crystal  symmetry  theory  calculated energy band gap [eV]
rhombohedral ordered K0.8Li0.2I  R-3m  HSE06  4.8